| formula | space group | system | theory | remark | result |
|---|---|---|---|---|---|
| OH-terminated α-cristobalite SiO2(101), 4.9 single SiOH/nm² | - | reaction OH* + aniline → NHPh* + H2O (surface group's replacement), 1.63 nm² slab cell | rev-vdW-DF2//r2SCAN+rVV10 | not checked against measurements | activation barrier (from the adsorbed state) 1.75 eV; transition-state energy (relative to the separated reactants) 1.00 eV; reverse barrier (from the adsorbed products) 1.01 eV; overall barrier (largest rise from any state to a later one, desorption included) 1.75 eV |
| inward transport of atomic carbon at the PtSi (011) facet terminated by silicon | - | axes b < a < c, 1.3 C atoms/nm², from its most stable site up to 2.37 Å deep to that 2.37 to 4.73 Å deep | rev-vdW-DF2 | not checked against measurements; a host atom moved far off its site | overall barrier (without zero-point energy) 0.93 eV; zero-point correction to the barrier -0.04 eV; rate prefactor (300 °C) 9.2e+12 s⁻¹ |
| silicon-I | - | C–Cr complex (C_Si–Cr_i), charge 0, spin 2, about Cs symmetry, nucleus: C with 3 Si at 1.91 to 1.94 Å and 1 Cr at 2.08 Å, part of the defect, 2.08 Å from the atom with the most spin | DFT-HSE06 | - | net spin on the atom (in its Voronoi cell) -0.063 electrons; net s spin on the atom (in its PAW sphere) -0.010 electrons; net p spin on the atom (in its PAW sphere) -0.053 electrons |
| reaction Ta(N(CH3)2)(NH)* → Ta(N(CH3)2)N* + H* on N-terminated ε-TaN(10-11) | - | - | harmonic transition-state theory on RPBE//rev-vdW-DF2 | - | log10 of the forward rate constant in s⁻¹ (200 °C) 10.7; log10 of the forward rate constant in s⁻¹ (300 °C) 11.3; log10 of the forward rate constant in s⁻¹ (400 °C) 11.7; log10 of the backward rate constant in s⁻¹ (300 °C, per site at unit coverages) 0.7 |
| first transition state in the aqueous cleavage of the Si-Si bond of SiH2(OH)-Si(GeH3)3 (a cluster model of SiGe) by HF2⁻ | - | 3 further explicit waters, etchant at 1 mol/L, associative path; at this point: Si-F forms | B3LYP-D4/C-PCM | - | Si-Si distance (bond to the leaving group) 2.342 Å; magnitude of the imaginary frequency 134 cm-1; Si-F distance (forming bond) 2.307 Å; angle between the forming bond and the bond to the leaving group 83 degrees |
| amorphous InGaZnO4 | - | Zn atom (bonded to 4 O; 3.94 Å from the defect) at an O vacancy (charge +2; the missing O was bonded to 1 Ga and 2 Zn; nearest metals Zn at 2.3 Å, Zn at 3.0 Å, Ga at 3.4 Å, Zn at 3.5 Å and Ga at 3.6 Å) | DFT-r2SCAN | such values missed their lab check; a learned potential made the glass; includes a lasting rearrangement of the glass; the sign means little, as η is near 1 | quadrupole coupling C_Q of ⁶⁷Zn 24.1 MHz; field-gradient asymmetry η 1 |
| the reaction Al(C2H5)2F* → Al(C2H5)F* + C2H5* on Al/Co-terminated CoAl(110) | - | - | RPBE//rev-vdW-DF2 | this method puts whole depositions too far uphill | reaction energy (each species adsorbed separately) -0.39 eV |
| amorphous InGaZnO_x (In/Ga/Zn molar ratio 2/1/1) | - | Ga atom (bonded to 5 O at 1.86 to 2.03 Å), no defects, quench #4 | LAK on r2SCAN geometries | such values missed their lab check; a learned potential made the glass | quadrupole coupling C_Q of ⁷¹Ga -6.4 MHz |
| H2SO5 oxidation of the Ge–Ge linkage of GeH2(GeH3)-GeH3 (a molecular model of germanium) in water | - | 3 additional explicit water molecules, 1 M preassociated etchant, single-step oxidation | r2SCAN-D4/SMD//B3LYP-D4 | this method missed its lab check; B3LYP-D4 and ωB97M-V disagree, so the saddle may be misplaced; ωB97M-V's barriers for Ge and SiGe are far above those from measured etch rates | Gibbs energy barrier at 25 °C (largest rise from the reactants or any minimum reached first) 85.5 kJ/mol; log10 of the Eyring rate per bond in s⁻¹ (25 °C, 1 mol/L of preassociated etchant) -2.2 |
| Sr10Al4Si6O | Immm | r2SCAN structure, axes a < b < c | r2SCAN with spin–orbit coupling | - | ballistic conductance per area (across the (111) plane) 0.117 ×10¹⁵ S/m² |
| an O vacancy with added N near the interface of amorphous Al2O3 on amorphous InGaZnO4 | - | 1.5 Å into the amorphous InGaZnO4 from interface 1 | DFT-r2SCAN | one site in one model; the glass itself may hold the carrier; the same calculation in HSE06 missed its lab check | transition level above valence band of amorphous InGaZnO4 (+2/+1) 0.95 eV |
| hydrogenated amorphous silicon carbon nitride (SiCN:H) with 39 at.% H (model composition Si36N22C28H54) | - | reaction Si-H + HBr → Si-Br + H2 of one molecule with one Si-H bond, for one reaction site picked to give a low-energy product, where H bonded to 1 Si is displaced from Si bonded to 1 H and 3 N, breaking a 1.49 Å bond | rev-vdW-DF2 on r2SCAN+rVV10 geometries | not checked against measurements; the glass is a bond-switching model | energy of the molecule beside the bond before it reacts (relative to the free gas and the empty glass) 0.33 eV |
| w-aluminum nitride | - | C interstitial (C_i), M_tot = 1 μ_B at q = +1, M_tot = 2 μ_B at q = 0 | DFT-HSE06 | the spin is unsure; such barriers missed their lab check, and real ones can be far lower | classical capture barrier from the configuration-coordinate curves (electron capture at charge +1) 1.58 eV; Marcus capture barrier (electron capture at charge +1) 0.68 eV; Marcus capture barrier (hole capture at charge 0) 0.71 eV |
| bare (110) face of tungsten | - | bis(tert-butylimido)bis(dimethylamido)molybdenum adsorbed on a full inhibitor layer of trimethoxy(propyl)silane (bound by Si(nPr)(OMe)3 → SiC5H13O2* + CH2O* + ½ H2; 2.0 per nm²), less one molecule per cell,, 1.48 nm² supercell, gas pressure 10 Pa | transition-state theory on rev-vdW-DF2//r2SCAN+rVV10 | not checked against measurements; the reference layer relaxed to a lower form; with estimated vibrations | log10 of the equilibrium fractional coverage by the intact molecule, ignoring reactions (250 °C) -5.6 |
| cleavage of the Si–F bond in the Si(SiH3)3–F cluster model of halogen-etched silicon by OH⁻ in aqueous solution | - | 2 extra explicit H2O, [etchant] = 1 M, associative pathway | ωB97M-V/SMD//B3LYP-D4 | this method missed its lab check; rough, as its top isn't a saddle | Gibbs energy barrier at 25 °C (largest rise from the reactants or any minimum reached first) 33.4 kJ/mol; log10 of the Eyring rate per bond in s⁻¹ (25 °C, 1 mol/L of etchant) 6.9 |
| gas-phase reaction PdCl2(tmeda) → PdCl2 + tmeda | - | tmeda: tetramethylethylenediamine | PBE0-D3(BJ) | - | Pd-N distance to the leaving ligand in the reactant 2.107 Å; total Wiberg-Mayer bond order to the leaving ligand 0.65; Bader charge on the leaving ligand in the reactant 0.42 e; electronic dissociation energy to unrelaxed fragments 418 kJ/mol |